Simulation summary

| Compound | Space group | Functional | Energy of formation [eV/atom] |
|---|---|---|---|
| AgW2 | P-3m1 | SevenNet-l3i5 (machine-learned potential) | 0.74 |
| In6C3TeS2 | Cm | MACE-MPA-0 (machine-learned potential) | 0.35 |